Task: estimate the r²SCAN result for FeRuO3F2 [Cc].
Answer: lowest energy among non-FM spin configurations, referenced to FM -131 meV per magnetic atom

Q: What does r2SCAN+U give for RbCoO2 [I-42d]?
A: The lowest energy among non-FM spin configurations, referenced to FM is -298.3 meV per magnetic atom.

Q: What does r2SCAN+U+rVV10 give for TiICl₂ [C2/m] (remark: the magnetic order is undecided)?
A: The lowest energy among non-FM spin configurations, referenced to FM is 0.0 meV per magnetic atom.

Q: What does r2SCAN+U give for Mg₂VO₃ [C2/m]?
A: The lowest energy among non-FM spin configurations, referenced to FM is -195 meV per magnetic atom.

Task: estimate the r²SCAN result for TiOF [Pmmn] (remark: the magnetic order is undecided).
Answer: lowest energy among non-FM spin configurations, referenced to FM -1 meV per magnetic atom

Task: estimate the r2SCAN+U result for CoF3 [I4/m].
Answer: lowest energy among non-FM spin configurations, referenced to FM -164 meV per magnetic atom

Task: estimate the r²SCAN result for VO [Cmcm].
Answer: lowest energy among non-FM spin configurations, referenced to FM -492 meV per magnetic atom